First-principles data

amorphous HfO$_{2}$ with 6.7 OH/nm², reaction O-H* + Hf(NO3)4 → O-Hf(NO3)3* + HNO3 at a full inhibitor layer of aniline (bound by aniline + OH* → C6H6N* + H2O; 4.2 per nm²), less one molecule per cell,, supercell area of 1.19 nm² / r2SCAN+rVV10 (remark: not checked against measurements; one patch of a glass that a learned potential made) / net reaction energy with reactants and products at infinite separation: -0.97 eV
bare Ru(0001) surface, reaction CoCp(CO)2 → C7H4CoO2* + H* (by C-H scission; CoCp(CO)2 = dicarbonyl(cyclopentadienyl)cobalt) at a full inhibitor layer of acetic acid (bound by AcOH → C2H3O2* + ½ H2; 7.6 per nm²), less one molecule per cell,, surface cell area 1.57 nm², p = 10 Pa / transition-state theory on r2SCAN+rVV10 (remark: not checked against measurements; the inhibitors move aside, over an unknown barrier; with estimated vibrations) / base-10 logarithm of the Arrhenius A factor for reaction from the adsorbed precursor state in s⁻¹ at 250 °C: 11.6
bare W(110) surface, HfCl4 adsorbed on a full inhibitor layer of (tert-butyl)(dimethylamino)dimethylsilane (bound by SiMe2(tBu)(NMe2) → SiC8H20N* + ½ H2; 2.0 per nm²), less one molecule per cell,, supercell area of 1.48 nm² / transition-state theory on optB88-vdW//r2SCAN+rVV10 (remark: not checked against measurements; with estimated vibrations) / Arrhenius activation energy of molecular desorption at 250 °C: 3.03 eV / base-10 logarithm of the rate constant for desorption of the intact molecule in s⁻¹ at 150 °C: -17.8 / base-10 logarithm of the rate constant for desorption of the intact molecule in s⁻¹ at 250 °C: -10.9 / base-10 logarithm of the rate constant for desorption of the intact molecule in s⁻¹ at 350 °C: -6.2
amorphous SiO$_{2}$ with 4.1 OH/nm², reaction O-H* + Ta(NtBu)(NMe2)3 → O-Ta(NtBu)(NMe2)2* + HNMe2 (Ta(NtBu)(NMe2)3 = (tert-butylimido)tris(dimethylamido)tantalum) at a full inhibitor layer of (dimethylamino)trimethylsilane (bound by SiMe3(NMe2) + H* → SiC3H9* + C2H7N; 2.8 per nm²), less one molecule per cell,, supercell area of 1.45 nm² / ωB97M-V//r2SCAN+rVV10 (remark: not checked against measurements; one patch of a glass that a learned potential made; the slab has a lower form) / ΔE$_{rxn}$ (separated reactants → adsorbed products): -1.89 eV / net reaction energy with reactants and products at infinite separation: -1.06 eV
NH-covered TiN(111) with one group on every site that the next nitrogen layer would occupy, reaction Ru(tmm)(CO)3 → Ru(tmm)(CO)2* + CO (Ru(tmm)(CO)3 = tricarbonyl(trimethylenemethane)ruthenium), surface cell area 0.93 nm², p = 10 Pa / transition-state theory on rev-vdW-DF2//r2SCAN+rVV10 (remark: this method missed its lab check on sticking probabilities) / Arrhenius activation energy of the reaction from the adsorbed state at 250 °C: 1.64 eV / log10 of the forward rate constant from the adsorbed state (s⁻¹) at 250 °C: -1.6 / log10 γ (γ = reaction probability per collision) at 250 °C: -15.6
bare Cu(111) surface, reaction RuO4 → RuO4* (between the inhibitors) at a full inhibitor layer of octylphosphonic acid (bound by OctPO3H2 → PC8H18O3* + ½ H2; 5.4 per nm²), less one molecule per cell,, supercell area of 1.48 nm² / optB88-vdW//r2SCAN+rVV10 (remark: not checked against measurements; the inhibitors move aside, over an unknown barrier; the reference layer relaxed to a lower form) / ΔE$_{rxn}$ (separated reactants → adsorbed products): -1.74 eV